Simulation summary

GaAs, N interstitial defect, charge 0, spin 1/2, about C2v symmetry, nucleus: As with 4 Ga at 2.47 to 2.56 Å, 3.88 Å from the atom with the most spin, mean of 2 alike | HSE06 (remark: the isotropic part lacks core polarization; in a test radical the isotropic part was over 25% off the all-electron value) | ⁷⁵As isotropic hfcc 33.6 MHz | axial component T of the As-75 hyperfine tensor (A∥ = a_iso + 2T) 1.47 MHz